Compound, Space group, System, Method, Computed band gap [eV]
K3SbS4, I-43m, "(001) surface, 19.2 Å film", PW91, 2.14